Computed values

Within r2SCAN+rVV10, bis(ethylcyclopentadienyl)ruthenium adsorbed on a full inhibitor layer of pentanenitrile (bound by BuCN → C5H8N* + ½ H2; 2.8 per nm²), less one molecule per cell, on bare TiN(100) (1.78 nm² cell) (remark: its electronic state is in doubt) is found to have a shortest distance from the molecule's C to the surface's Ti of 2.87 Å, a Ru height of the precursor above the pristine layer's top heavy atom of -0.2 Å and a Q_Bader(adsorbate) of 0.00 e. Within r2SCAN+rVV10, bis(ethylcyclopentadienyl)ruthenium adsorbed on a full inhibitor layer of butanethiol (bound by BuSH → C4H9S* + H*; 2.5 per nm²), less one molecule per cell, on clean TiC(100) surface (in-plane cell area 1.21 nm²) is found to have a shortest distance from the molecule's C to the surface's Ti of 3.14 Å, a Ru height of the precursor above the pristine layer's top heavy atom of 0.9 Å and a Q_Bader(adsorbate) of -0.06 e.